Computed values

r2SCAN run on cubic Laves phase HoIr2 finished: phonon-limited resistivity at 300 K = 77.0 μΩ cm
r2SCAN run on Ca3AlN3 (Cmce), at 600 K finished: lattice thermal conductivity (a) = 2.2 W/(m K), lattice thermal conductivity (b) = 2.9 W/(m K), lattice thermal conductivity (c) = 2.5 W/(m K)